First-principles data

RPBE + transition-state theory with r2SCAN vibrations predicts that the Si adatom on Ni/Si-terminated δ-Ni2Si(001) (most stable bulk-truncated termination) (remark: the same calculation in r2SCAN missed its lab check on pure metals' adatoms; its lowest form is Ni vacancy plus Si adatom plus Ni adatom; this ideal face wouldn't be stable in equilibrium) has a base-10 logarithm of the defect diffusion coefficient (cm²/s) parallel to [010] at 300 °C of -6.8, a log10 surface mass diffusivity δD [cm³/s], stoichiometric crystal, [010] direction, 100 °C of -26.6, a log10 surface mass diffusivity δD [cm³/s], stoichiometric crystal, [010] direction, 300 °C of -20.9 and a log10 surface mass diffusivity δD [cm³/s], stoichiometric crystal, [010] direction, 400 °C of -19.3.
PBEsol + transition-state theory with r2SCAN vibrations predicts that an adatom of molybdenum on the C11b MoSi₂(110) surface with a top layer of both molybdenum and silicon (unreconstructed surface) (remark: the same calculation in r2SCAN missed its lab check on pure metals' adatoms; its lowest form is Mo on Si's site plus Si adatom; this ideal face wouldn't be stable in equilibrium) has a log10 of the defect diffusion coefficient in cm²/s at 300 °C perpendicular to [1̄10] of -17.5.
r2SCAN + transition-state theory with r2SCAN vibrations gives V_Pd on PdSi(011) (MnP prototype, Si termination) (most stable bulk-truncated termination) (remark: this method missed its lab check on pure metals' adatoms; its lowest form is Si vacancy plus Si on Pd's site; a lower path may exist; this ideal face wouldn't be stable in equilibrium) a log10 of the defect diffusion coefficient in cm²/s at 300 °C perpendicular to [100] of -11.0, a log10 of the surface mass-transport diffusivity δD (cm³/s) at 100 °C across [100], stoichiometric crystal of -26.5, a log10 of the surface mass-transport diffusivity δD (cm³/s) at 300 °C across [100], stoichiometric crystal of -20.7 and a log10 of the surface mass-transport diffusivity δD (cm³/s) at 400 °C across [100], stoichiometric crystal of -19.1.
PBEsol + transition-state theory with r2SCAN vibrations gives the W adatom on Si/W-terminated C11b WSi2(103) (ideal cut) (remark: the same calculation in r2SCAN missed its lab check on pure metals' adatoms; its lowest form is W on Si's site plus Si adatom; this ideal face wouldn't be stable in equilibrium) a base-10 logarithm of the defect diffusion coefficient (cm²/s) parallel to [010] at 300 °C of -6.9.